DFT results

hexagonal La2O3 (space group P-3m1), Cr on La's site, charge -1, spin 2, about C1 symmetry, nucleus: La with 7 O at 2.34 to 2.80 Å, 4.03 Å from the atom with the most spin by HSE06 hybrid DFT (remark: hardly checked against measurements for such a metal; the isotropic part lacks core polarization) → principal ¹³⁹La hyperfine value (smallest in size) 1.32 MHz, principal ¹³⁹La hyperfine value (middle in size) 1.52 MHz, principal ¹³⁹La hyperfine value (largest in size) 2.19 MHz